| crystal | system | method | remark | G(product complex) − G(separated reactants) at 25 °C [kJ/mol] |
|---|---|---|---|---|
| BF2-OSi(OH)3 + H3PO4 + H3O⁺ reaction in water (B-O cleavage, borosilicate glass cluster model) | 3 further explicit waters, etchant at 1 mol/L, its parts already together, associative path | ωB97M-V/C-PCM//B3LYP-D4 | this method missed its lab check | 6.7 |